DFT results

Ru diffusion along the Σ3(111)[11̄0] symmetric tilt GB in fcc Cu
functional: PBEsol
remark: the same calculation in r2SCAN missed its lab check
energy of the segregated solute minus that at its most stable site in bulk Cu: 0.03 eV